Simulation summary

Q: What does GW (G0W0@PBE) give for tetragonal Al₂YLaO₆ [I4̄2m]?
A: The calculated band-gap energy is 5.27 eV.